{"formula": "BaSi2O2N2", "sg": "Pbcn", "xc": "r²SCAN", "electrons per atom (filled shells, N 2p)": 4.6, "band centre from the valence band top (filled shells, N 2p) [eV]": -3.39}
{"formula": "TlPb2InBr6", "sg": "R3", "xc": "r2SCAN+rVV10", "electrons per atom (filled shells, In 5s)": 2.0, "band centre from the valence band top (filled shells, In 5s) [eV]": -2.10, "electrons per atom (filled shells, In 5p)": 0.8, "electrons per atom (filled shells, Br 4p)": 5.4, "band centre from the valence band top (filled shells, Br 4p) [eV]": -2.06}
{"formula": "Ba3CaP2Cl2", "sg": "Cm", "xc": "r2SCAN+rVV10", "electrons per atom (filled shells, Ba 5p)": 6.0, "band centre from the valence band top (filled shells, Ba 5p) [eV]": -12.70, "electrons per atom (filled shells, P 3p)": 5.0, "band centre from the valence band top (filled shells, P 3p) [eV]": -0.42, "electrons per atom (filled shells, Cl 3p)": 5.8, "band centre from the valence band top (filled shells, Cl 3p) [eV]": -4.56}
{"formula": "Ba2Pd4InSn3", "sg": "P-4m2", "xc": "r²SCAN", "electrons per atom (filled shells, In 5p)": 2.1, "band centre from the Fermi level (filled shells, In 5p) [eV]": -2.71, "electrons per atom (filled shells, Sn 5s)": 1.5, "band centre from the Fermi level (filled shells, Sn 5s) [eV]": -7.39, "electrons per atom (filled shells, Sn 5p)": 2.9, "band centre from the Fermi level (filled shells, Sn 5p) [eV]": -2.53}
{"formula": "CsCmO3", "sg": "Pm-3m", "xc": "r²SCAN", "electrons per atom (filled shells, O 2p)": 4.7, "band centre from the Fermi level (filled shells, O 2p) [eV]": -1.83}
{"formula": "double perovskite Ba2YSbO6", "xc": "r²SCAN", "electrons per atom (filled shells, Ba 5p)": 5.9, "band centre from the valence band top (filled shells, Ba 5p) [eV]": -10.66, "electrons per atom (filled shells, Y 4d)": 1.4, "band centre from the valence band top (filled shells, Y 4d) [eV]": -2.44, "electrons per atom (filled shells, Sb 5s)": 0.7, "band centre from the valence band top (filled shells, Sb 5s) [eV]": -7.22}
{"formula": "Mg5Ga3", "sg": "Cmmm", "xc": "r²SCAN", "electrons per atom (filled shells, Ga 4s)": 1.6, "band centre from the Fermi level (filled shells, Ga 4s) [eV]": -6.00, "electrons per atom (filled shells, Ga 4p)": 3.1, "band centre from the Fermi level (filled shells, Ga 4p) [eV]": -2.66}
{"formula": "CrAm6Si2S14", "sg": "P3", "xc": "r²SCAN", "electrons per atom (filled shells, Cr 3d)": 4.7, "band centre from the Fermi level (filled shells, Cr 3d) [eV]": -2.41, "electrons per atom (filled shells, Am 6d)": 1.9, "electrons per atom (filled shells, Am 5f)": 6.5, "band centre from the Fermi level (filled shells, Am 5f) [eV]": -0.79, "electrons per atom (filled shells, Si 3p)": 2.1}
{"formula": "La5Pt2N2", "sg": "Ima2", "xc": "r2SCAN+rVV10", "electrons per atom (filled shells, La 5d)": 1.8, "band centre from the Fermi level (filled shells, La 5d) [eV]": -2.42, "electrons per atom (filled shells, La 4f)": 0.2, "band centre from the Fermi level (filled shells, La 4f) [eV]": -2.38, "electrons per atom (filled shells, Pt 5d)": 8.9, "band centre from the Fermi level (filled shells, Pt 5d) [eV]": -3.30}
{"formula": "Mg2Pd4BiSb", "sg": "R-3m", "xc": "r²SCAN", "electrons per atom (filled shells, Sb 5s)": 1.6, "band centre from the Fermi level (filled shells, Sb 5s) [eV]": -10.19, "electrons per atom (filled shells, Sb 5p)": 3.7, "band centre from the Fermi level (filled shells, Sb 5p) [eV]": -4.30}
{"formula": "Tl3US4", "sg": "Cmmm", "xc": "r2SCAN+rVV10", "electrons per atom (filled shells, S 3p)": 4.4, "band centre from the valence band top (filled shells, S 3p) [eV]": -2.60}
{"formula": "CuAs2F8", "sg": "C2/m", "xc": "r2SCAN+U+rVV10", "electrons per atom (filled shells, F 2p)": 5.6, "band centre from the valence band top (filled shells, F 2p) [eV]": -3.26}
{"formula": "BiAlO3", "sg": "R-3c", "xc": "r²SCAN", "electrons per atom (filled shells, O 2p)": 5.1, "band centre from the valence band top (filled shells, O 2p) [eV]": -2.87}
{"formula": "Ti2Pd9Ge", "sg": "P4/mmm", "xc": "r²SCAN", "electrons per atom (filled shells, Ge 4p)": 2.6, "band centre from the Fermi level (filled shells, Ge 4p) [eV]": -4.53}
{"formula": "Ba4CaAl5Sn", "sg": "P-6m2", "xc": "r²SCAN", "electrons per atom (filled shells, Ba 5p)": 5.9, "band centre from the Fermi level (filled shells, Ba 5p) [eV]": -14.07, "electrons per atom (filled shells, Al 3p)": 2.6, "band centre from the Fermi level (filled shells, Al 3p) [eV]": -2.18, "electrons per atom (filled shells, Sn 5s)": 1.7, "band centre from the Fermi level (filled shells, Sn 5s) [eV]": -6.51}
{"formula": "CaAl2Si3O10·3H2O", "sg": "Cc", "xc": "r²SCAN", "electrons per atom (filled shells, Al 3p)": 0.7, "band centre from the valence band top (filled shells, Al 3p) [eV]": -3.25, "electrons per atom (filled shells, H 1s)": 0.3, "band centre from the valence band top (filled shells, H 1s) [eV]": -6.27, "electrons per atom (filled shells, Si 3p)": 0.9, "band centre from the valence band top (filled shells, Si 3p) [eV]": -3.96}
{"formula": "Ba2CdAsP", "sg": "Cmc21", "xc": "r2SCAN+rVV10", "electrons per atom (filled shells, As 4p)": 4.8, "band centre from the valence band top (filled shells, As 4p) [eV]": -1.29, "electrons per atom (filled shells, P 3p)": 4.8, "band centre from the valence band top (filled shells, P 3p) [eV]": -1.60}
{"formula": "FeRu4ZnGa2", "sg": "P4/mmm", "xc": "r²SCAN", "electrons per atom (filled shells, Fe 3d)": 6.4, "band centre from the Fermi level (filled shells, Fe 3d) [eV]": -3.48, "electrons per atom (filled shells, Ru 4d)": 7.5, "band centre from the Fermi level (filled shells, Ru 4d) [eV]": -2.25, "electrons per atom (filled shells, Zn 3d)": 9.9, "band centre from the Fermi level (filled shells, Zn 3d) [eV]": -7.04}
{"formula": "MnFeCrO4", "sg": "P4122", "xc": "r2SCAN+U", "electrons per atom (filled shells, Mn 3d)": 5.2, "band centre from the valence band top (filled shells, Mn 3d) [eV]": -2.53, "electrons per atom (filled shells, Fe 3d)": 5.7, "band centre from the valence band top (filled shells, Fe 3d) [eV]": -6.27, "electrons per atom (filled shells, Cr 3d)": 4.1, "band centre from the valence band top (filled shells, Cr 3d) [eV]": -2.50}
{"formula": "C22H26CuF6N6O2Si", "sg": "P-1", "xc": "r2SCAN+rVV10", "electrons per atom (filled shells, N 2p)": 3.6, "band centre from the valence band top (filled shells, N 2p) [eV]": -5.41, "electrons per atom (filled shells, H 1s)": 0.6, "band centre from the valence band top (filled shells, H 1s) [eV]": -6.12, "electrons per atom (filled shells, Cu 3d)": 9.3, "band centre from the valence band top (filled shells, Cu 3d) [eV]": -2.15}
{"formula": "LaMnAgGe2", "sg": "I-4m2", "xc": "r²SCAN", "electrons per atom (filled shells, Ag 4d)": 9.7, "band centre from the Fermi level (filled shells, Ag 4d) [eV]": -5.61, "electrons per atom (filled shells, Ge 4s)": 1.4, "band centre from the Fermi level (filled shells, Ge 4s) [eV]": -9.10, "electrons per atom (filled shells, Ge 4p)": 3.2, "band centre from the Fermi level (filled shells, Ge 4p) [eV]": -3.08}
{"formula": "SrCaAl2", "sg": "Cmcm", "xc": "r²SCAN", "electrons per atom (filled shells, Al 3p)": 2.9, "band centre from the Fermi level (filled shells, Al 3p) [eV]": -2.11}
{"formula": "Sc2AuAl", "sg": "Amm2", "xc": "r²SCAN", "electrons per atom (filled shells, Sc 3d)": 1.8, "band centre from the Fermi level (filled shells, Sc 3d) [eV]": -1.71, "electrons per atom (filled shells, Au 5d)": 9.5, "band centre from the Fermi level (filled shells, Au 5d) [eV]": -5.32, "electrons per atom (filled shells, Al 3p)": 2.8, "band centre from the Fermi level (filled shells, Al 3p) [eV]": -2.26}
{"formula": "CsRb2Ge2I7", "sg": "C2/m", "xc": "r2SCAN+rVV10", "electrons per atom (filled shells, Ge 4p)": 2.0, "electrons per atom (filled shells, I 5p)": 5.4, "band centre from the valence band top (filled shells, I 5p) [eV]": -2.29}